DFT results

Formula; System; Functional; Remark; Result
β-Si3N4(0001) with 6.0 NH2 and 6.0 NH per nm²; etch step (*N)2(*NH)Si(CF3) + HCl(g) → (*N)2(*NH)SiCl + CHF3(g) (HCl replacing CF3), 1.50 nm² cell; rev-vdW-DF2//r2SCAN+rVV10; "r2SCAN+rVV10 missed its lab check on barriers; a higher saddle may lie on the way; a proton is already shared or passed in the adsorbed state"; reaction barrier measured from the adsorbed initial state 2.82 eV
low-cristobalite SiO2(101) carrying 4.9 single (Q³) SiOH groups per 100 Å²; "reaction O-GaEt2* + N2H4 → O-GaEt(NHNH2)* + C2H6 (co-reactant's ligand exchange; following O-H* + GaEt3 → O-GaEt2* + C2H6; the grafted Ga is bonded to one O and one OH of the surface), lateral cell size 1.63 nm²"; HSE06-D3(BJ)//r2SCAN+rVV10 with a ωB97M-V cluster correction; r2SCAN+rVV10 missed its lab check on barriers; "ΔE‡ relative to the adsorbed reactants 1.35 eV; saddle-point energy relative to the reactant asymptote 0.24 eV; reverse activation energy relative to the adsorbed products 1.03 eV"
sixfold-coordinated site on ScF3(100); ligand transfer F* + Al(CH3)3 → CH3* + AlF(CH3)2, which hands CH3 to a top Sc atom (originally bonded to 6 F), A = 1.62 nm² per surface cell; RPBE//r2SCAN+rVV10; "r2SCAN+rVV10 missed its lab check on barriers; a higher saddle may lie on the way; a lower path may exist"; "reaction barrier with respect to the adsorbed reactant 0.70 eV; saddle-point energy relative to the separated reactants 0.29 eV; reverse activation energy from the adsorbed products 0.83 eV; overall barrier including desorption (largest rise from any state to a later one) 1.10 eV"
Cu(111) clean surface; reaction N2H4 → NH2* + NH2* (dissociative adsorption), lateral cell area of 0.88 nm²; rev-vdW-DF2//r2SCAN+rVV10; r2SCAN+rVV10 missed its lab check on barriers; "activation energy with respect to the adsorbed reactant 0.82 eV; ΔETS with reactants at infinite separation as reference 0.07 eV; activation energy of the reverse reaction 1.70 eV; overall activation energy, largest rise from any state to a later one 0.82 eV"
otherwise clean GaN(10-10), with one Si atom in the nearest like top site that isn't bonded to the site; "reaction NH3(g) + CH3* → NH2* + CH4(g) (exchange with a surface group; the molecule's H atom bonds to the surface group's C atom, and the rest of the molecule stays on the surface) at a surface Ga atom, a neighbouring N bears H, 1.32 nm² cell"; RPBE//r2SCAN+rVV10; "not checked against measurements; a barrierless path may exist; its electronic state is in doubt"; "activation energy with respect to the adsorbed reactant 1.07 eV; ΔETS with reactants at infinite separation as reference -0.19 eV; reverse activation energy from the adsorbed products 0.59 eV"
clean InP(110); "reaction Zn(CH3)2(g) → ZnCH3* + CH3* (dissociative adsorption; ZnCH3 goes to the P atom and CH3 to the In atom) at two top atoms that face each other across a trough (bare In and bare P), 1.47 nm² cell"; HSE06-D3(BJ)//r2SCAN+rVV10; r2SCAN+rVV10 missed its lab check on barriers; "activation energy with respect to the adsorbed reactant 0.20 eV; ΔETS with reactants at infinite separation as reference -0.85 eV; activation energy of the reverse reaction 0.15 eV; overall activation energy, largest rise from any state to a later one 0.20 eV"
clean InN(10-10); "reaction N2H4(g) → NH2* + NH2* (dissociative adsorption; NH2 goes to the N atom and NH2 to the In atom) at two bonded surface atoms (bare In and bare N), 1.61 nm² cell"; HSE06-D3(BJ)//r2SCAN+rVV10; "r2SCAN+rVV10 missed its lab check on barriers; a higher saddle may lie on the way"; "activation energy with respect to the adsorbed reactant 3.71 eV; ΔETS with reactants at infinite separation as reference 1.89 eV; activation energy of the reverse reaction 3.94 eV"
hydroxylated hexagonal La2O3(0001) (10.0 OH nm⁻²); reaction O-H* + TaCl5 → O-TaCl4* + HCl (first ligand exchange), lateral cell area of 1.20 nm²; rev-vdW-DF2//r2SCAN+rVV10; "r2SCAN+rVV10 missed its lab check on barriers; a higher saddle may lie on the way; other bonds change too; the saddle covers only a later part of the step; the saddle may be that of another motion"; "activation energy with respect to the adsorbed reactant 1.36 eV; overall energy barrier including desorption (largest rise from any state to a later one) 1.60 eV"
F/H-terminated AlN(10-10) (one F per surface Al, one H per surface N); etch step *AlF + *N + HF(g) + H2O(g) → *AlF-F + *N-H + H2O(g), where F is shared with Al (HF splitting its H-F bond over AlF and N, with H2O as the proton's relay), 0.93 nm² slab model; HSE06-D3(BJ)//r2SCAN+rVV10; not checked against measurements; "reaction barrier measured from the adsorbed initial state 2.45 eV; saddle-point energy relative to the separated-reactant asymptote 1.32 eV; reverse activation energy relative to the adsorbed products 0.32 eV"
MgCl2 (10-14) surface; ligand transfer Cl* + Htfac → tfac* + HCl (tfac = trifluoroacetylacetonate), which hands tfac to a top Mg atom (originally bonded to 5 Cl), A = 1.56 nm² per surface cell; HSE06-D3(BJ)//r2SCAN+rVV10; "r2SCAN+rVV10 missed its lab check on barriers; a higher saddle may lie on the way; a lower path may exist; the saddle may be that of another motion"; "reaction barrier with respect to the adsorbed reactant 1.32 eV; saddle-point energy relative to the separated reactants 0.34 eV; reverse activation energy from the adsorbed products 0.13 eV"
fluorinated alpha-Al2O3(0001), 10.2 F/nm²; ligand transfer F* + Al(C2H5)3 → C2H5* + AlF(C2H5)2, which hands C2H5 to a top Al atom (originally bonded to 2 O and 2 F), A = 1.37 nm² per surface cell; HSE06-D3(BJ)//r2SCAN+rVV10; "r2SCAN+rVV10 missed its lab check on barriers; a higher saddle may lie on the way; the starting site has a lower form"; "reaction barrier with respect to the adsorbed reactant 0.09 eV; saddle-point energy relative to the separated reactants -1.39 eV; reverse activation energy from the adsorbed products 0.33 eV"
bare monoclinic HfO2(-111); reaction AlCl3 → AlCl2* + Cl* (dissociative adsorption), lateral cell size 1.31 nm²; r2SCAN+rVV10; "this method missed its lab check on barriers; a higher saddle may lie on the way; the saddle covers only a later part of the step"; "ΔE‡ relative to the adsorbed reactants 0.45 eV; saddle-point energy relative to the reactant asymptote -3.19 eV"
H/Ge(111) at a coverage of one H on every top-layer Ge atom; etch step (*Ge)GeH3 + H2O(g) → *GeH + GeH3(OH)(g) (H2O breaking the last Ge-Ge back bond), 1.25 nm² slab model; HSE06-D3(BJ)//r2SCAN+rVV10 with a ωB97M-V cluster correction; r2SCAN+rVV10 missed its lab check on barriers; "reaction barrier measured from the adsorbed initial state 1.74 eV; saddle-point energy relative to the separated-reactant asymptote 1.60 eV; reverse activation energy relative to the adsorbed products 1.33 eV; overall energy barrier (largest increase from any state to a subsequent one, including desorption) 1.74 eV"
otherwise H-covered diamond(111); reaction B(CH3)3(g) → B(CH3)2* + CH3* (dissociative adsorption) at two neighbouring top atoms (bare C and bare C), 0.88 nm² cell; ωB97M-V//r2SCAN+rVV10; "r2SCAN+rVV10 missed its lab check on barriers; a spin crossing wasn't calculated"; "activation energy with respect to the adsorbed reactant 0.28 eV; activation energy of the reverse reaction 2.59 eV; overall activation energy, largest rise from any state to a later one 0.28 eV"
Pt(111) clean surface; reaction AlMe3 → AlMe2* + Me* (dissociative adsorption), lateral cell area of 1.07 nm²; r2SCAN+rVV10; "this method missed its lab check on barriers; a higher saddle may lie on the way; its electronic state is in doubt; other bonds change too; the saddle covers only a later part of the step"; "reaction barrier referenced to the starting point of the path 0.05 eV; ΔETS with reactants at infinite separation as reference -3.01 eV"
H-terminated Si(100)-(2×1) with one H per dimer atom; reaction Si-H* + BMe3 → Si-BMe2* + CH4 (ligand exchange on a hydrogen-ended surface), lateral cell size 1.18 nm²; HSE06-D3(BJ)//r2SCAN+rVV10 with a ωB97M-V cluster correction; not checked against measurements; "ΔE‡ relative to the adsorbed reactants 1.19 eV; saddle-point energy relative to the reactant asymptote 0.85 eV; reverse activation energy relative to the adsorbed products 1.18 eV; overall energy barrier including desorption (largest rise from any state to a subsequent one) 1.19 eV"